Simulation summary

compound & space group & case & functional & remark & result & measured \\
\hline
CaSiTeO6 & P21/c & - & DFT (r2SCAN) & - & volume 12.4 Å³ per atom & - \\
Tl4CdNb2O8 & P-4 & - & r²SCAN with independent particles and HSE06's gap, at 589 nm & - & birefringence Δn at 589 nm for a photon energy below the direct gap 0.151 & - \\
TiOF & P21/c & - & r²SCAN+rVV10 & - & shear modulus of elasticity 57 GPa; Young's modulus (Y) 153 GPa & - \\
Cu2O(SeO3) & P213 & - & r²SCAN+U & - & shear modulus of elasticity 28 GPa; Young's modulus (Y) 75 GPa & - \\
LiAu & Fm-3m & no spin & hybrid DFT (HSE06) & - & volume 18.0 Å³ per atom & - \\
Na2Zn9Al8 & P63/mmc & - & DFT (r2SCAN) & - & magnetic moment per atom 0.00 μ_B/atom & - \\
Cs6TlGaSb4 & P21/m & (110) slab & DFT (r2SCAN) & - & surface energy per unit area 0.17 J m-2 & - \\
RhCuAl3 & P3m1 & - & DFT (r2SCAN) & - & ΔH_f -0.63 eV/atom & - \\
Na2Ca2N & R-3m & - & DFT (r2SCAN) & - & bulk elastic modulus 20 GPa & - \\
Hf2TaPt6 & Cmcm & (001) slab & DFT (r2SCAN) & - & surface energy per unit area 1.61 J m-2 & - \\
ScGe3 & Pm-3m & - & DFT (r2SCAN) & - & crystal density 6.05 g/cm3; signed distance to the hull of all other phases (positive above) 227 meV/atom; cohesive energy 4.14 eV/atom; density of states at the Fermi energy 0.55 per eV per atom & - \\
CaPo & P63/mmc & temperature: 900, bands: hse06, carriers: electrons, doping: 19 & strained cells' stresses (r²SCAN+rVV10) & - & longitudinal (P-wave) modulus fed into AMSET 68 GPa & - \\
Ca6Ta7N14 & P-1 & (12-2) surface & DFT (r2SCAN) & - & work function 2.03 eV & - \\
Ta2SiO6 & P42/mnm & - & DFT (r2SCAN) & - & ΔH_f -2.86 eV/atom & - \\
TaNbN2 & P-6m2 & (10-10) surface & DFT (r2SCAN) & - & surface energy per unit area 2.98 J m-2 & - \\
Li2BaTe2 & Pnma & - & DFT (r2SCAN) & - & volume 29.4 Å³ per atom & - \\
LuSb3O6 & Pc & - & DFT (r2SCAN) & - & computed bandgap energy 3.05 eV & - \\
Na3Ca3Mg3Sb2PTe3 & P31m & - & DFT (r2SCAN) & - & crystal density 3.56 g/cm3; cohesive energy 3.10 eV/atom & - \\
Bi2S3 & P21/m & - & DD-r²SCANH with spin-orbit coupling & - & difference between the lowest direct and fundamental band gaps (E_dir − E_g) in DD-r2SCANH 0.20 eV & - \\
CuTaMoO6 & P21 & - & r²SCAN, of the electrons alone, at long wavelengths & - & optical anisotropy Δn 0.546; n 2.993 & - \\
CoNi3 & P-6m2 & - & DFT (r2SCAN) & - & magnetic moment per atom 1.01 μ_B/atom & Co0.25Ni0.75 (alloy, fcc, Fm-3m): saturation moment per atom = 0.876 μB (298 K) \\
Co3Ge4Si3 & Im-3m & (211) slab, no spin & DFT (r2SCAN) & - & work function 4.64 eV & - \\
Co2(TeO3)Cl2 & P21/m & - & r²SCAN+U+rVV10 & without scattering by spins & a-axis lattice thermal conductivity κ_lat at 300 K (r2SCAN+U, phonon BTE) 3.40 W m⁻¹ K⁻¹; lattice thermal conductivity along the b axis at 300 K (BTE, r2SCAN+U) 3.54 W m⁻¹ K⁻¹; phonon thermal conductivity in the c direction at 300 K from the BTE with r2SCAN+U force constants 1.44 W m⁻¹ K⁻¹; average κ_L at 300 K without isotope scattering (r2SCAN+U, phonon BTE) 2.78 W m⁻¹ K⁻¹; lattice thermal conductivity κ_l along the highest-conductivity direction at 300 K, calculated using r²SCAN+U with a dispersion correction 3.5 W m⁻¹ K⁻¹ & - \\
LiPd3H4 & I4/mmm & (001) slab & DFT (r2SCAN) & - & surface energy per unit area 0.91 J m-2 & - \\
LiThSbO & P4/nmm & - & hybrid DFT (HSE06) & - & computed minimum direct energy gap 0.83 eV & - \\
Y3C2Cl & P-3m1 & wavelength: 850, thickness: 600, diameter: 5, bias: 1.2, gap: HSE06, bands: hse06 & AMSET (on HSE06's bands) & - & photodiode electron mobility μ_n 67.1 cm²/(V s); μ_p in the photodiode 28.8 cm²/(V s) & - \\
CsDyS2 & R-3m & (0001) surface & r²SCAN+rVV10 & - & surface energy per unit area 0.56 J m-2 & - \\
penroseite (NiSe2) & - & temperature: 300 & Boltzmann equation in r²SCAN & - & average frequency-normalised phonon broadening at 300 K at the r2SCAN level 0.7 %; coherence fraction κ_C/(κ_P + κ_C) at 300 K from r2SCAN BTE calculations 2.42 % & - \\
Cd4PTe2I & Pmn21 & - & r²SCAN+rVV10 & - & ΔH_f -0.42 eV/atom & - \\
Os2AlSi2 & I4/mmm & - & vdW-DF-cx & - & ΔH_f -0.37 eV/atom & - \\
ScZrN2 & P-3m1 & - & anisotropic Eliashberg theory in r²SCAN & - & r2SCAN superconducting critical temperature from the anisotropic Eliashberg equations 7.9 K & - \\
Cu2(NH3)4SO4 & I-42d & - & r²SCAN+U & - & crystal density 2.17 g/cm3; signed distance to the hull of all other phases (positive above) 37 meV/atom & - \\